The reaction O-SiH(OH)2* + H2O → O-Si(OH)3* + H2 (co-reactant's ligand exchange; following O-H* + SiH(NMe2)3 → O-SiH(NMe2)2* + HNMe2 and then O-SiH(NMe2)2* + H2O → O-SiH(NMe2)(OH)* + HNMe2 and then O-SiH(NMe2)(OH)* + H2O → O-SiH(OH)2* + HNMe2; the grafted Si is bonded to one O of the surface) on α-cristobalite SiO2(101) with 4.9 single silanols per nm² (1.63 nm² cell) was studied in transition-state theory on r²SCAN+rVV10 (remark: this method missed its lab check on barriers; a higher saddle may lie on the way), where its log10 of the rate of crossing the barrier in s⁻¹ (from the gas at 1 Torr, per free site, 100 °C) equals -10.2, its log10 of the rate of crossing the barrier in s⁻¹ (from the gas at 1 Torr, per free site, 200 °C) equals -7.6, its log10 of the rate of crossing the barrier in s⁻¹ (from the gas at 1 Torr, per free site, 300 °C) equals -5.9, its log10 of the rate of crossing the barrier in s⁻¹ (from the gas at 1 Torr, per free site, 400 °C) equals -4.7, its log10 of the rate constant of crossing the barrier in s⁻¹ (from the adsorbed state, 100 °C) equals -8.8 and its log10 of the rate constant of crossing the barrier in s⁻¹ (from the adsorbed state, 200 °C) equals -4.3.